Computed values

Cu1 Ir1 O6 Sr3(010) (C2/c, monoclinic), top layer Sr2O2, then Sr; r2SCAN; outward relaxation of surface Sr atoms relative to the slab center: -0.15 Å; outward relaxation of surface O atoms relative to the slab center: -0.02 Å
Rb5InPb8 (R-3m), (10-11) surface, ending in half a plane of Rb over Rb and Pb; r2SCAN; outward relaxation of surface Rb atoms relative to the slab center: -0.55 Å
Nb1 Pt2(110) (Immm, orthorhombic), top layer Nb1 Pt2, then Nb1 Pt2; r2SCAN; outward relaxation of surface Nb atoms relative to the slab center: 0.00 Å; outward relaxation of surface Pt atoms relative to the slab center: 0.01 Å
Cs1 Mn1 Se3 Sm1(010) (Cmcm, orthorhombic), top layer Cs, then 2 Se; r2SCAN+rVV10; outward relaxation of surface Cs atoms relative to the slab center: -0.40 Å
Co2 Ge2 Y1(001) (I4/mmm, tetragonal), top layer half a layer of Y, then Ge; r2SCAN; outward relaxation of surface Y atoms relative to the slab center: -0.44 Å
Au1 La2 O1 P2(20-3) (C2/m, monoclinic), top layer P, then O; r2SCAN; outward relaxation of surface P atoms relative to the slab center: -0.17 Å
L12 VPd3(111), top layer VPd3, then VPd3; r2SCAN; outward relaxation of surface Pd atoms relative to the slab center: 0.03 Å; outward relaxation of surface V atoms relative to the slab center: -0.13 Å
orthorhombic Ag2SO4 (Fddd), (111) surface, ending in Ag over O; r2SCAN; outward relaxation of surface Ag atoms relative to the slab center: -0.36 Å
cubic Mg2Ge(111), top layer Mg, then Ge; r2SCAN; outward relaxation of surface Mg atoms relative to the slab center: -0.19 Å
C24H32CuN4O6(011) (P-1, triclinic), top layer H (out of 3 H), then 2 H (out of 3 H) and 2 H; r2SCAN+rVV10; outward relaxation of surface H atoms relative to the slab center: 0.07 Å
Bi1 Ca2 O6 V1(130) (Cmc2_1, orthorhombic), top layer CaO, then O; r2SCAN; outward relaxation of surface Ca atoms relative to the slab center: -0.32 Å; outward relaxation of surface O atoms relative to the slab center: -0.19 Å
diopside (CaMgSi2O6) (C2/c), (001) surface, ending in half a plane of O over O; r2SCAN; outward relaxation of surface O atoms relative to the slab center: -0.45 Å